DFT results

- potassium germyl [P2₁/m]: PBEsol bulk elastic modulus 13 GPa